{"compound": "NiSi2", "space_group": "Fm-3m, #225", "system": "randomly placed Al atoms on Si sites, c = 2.9/100 per lattice site, or 4% relative to Si sites only, static ions, directional average", "method": "LDA + Kubo-Greenwood on PBEsol geometries", "remark": "over 15% unsure, as the sampled cells differ; the extrapolation to zero broadening is over 20% unsure", "residual resistivity ρ0 [micro-ohm cm]": 6.2, "ρ_res/c (c = defect concentration) [μΩ cm per % of sites]": 2.1}